Q: What does OFR2 give for CaGa2SiP3N (space group Cm) (remark: doubtful: the cell and its end members may not have kept one structure)?
A: The alloy formation enthalpy from the I-42m parent compounds CaGa2SiN4 and CaGa2SiP4 is 20.13 meV atom⁻¹.